DFT results

| Compound | Symmetry | System | Theory | Calculated band-gap energy [eV] |
|---|---|---|---|---|
| HgZn7SeTe7 | Pm | - | HSE06@PBE | 1.3 |
| Ga5AlP6 | P3m1 | keeping the Ga5AlAs6 lattice | PBE | 0.7 |
| ordered W0.25Mo0.75Te2 | P-6m2 | uniaxially strained by +2% along [0001] | HSE06@PBE | 1.1 |
| Pb2Hg2SeTe3 | Cm | - | HSE06 | 1.1 |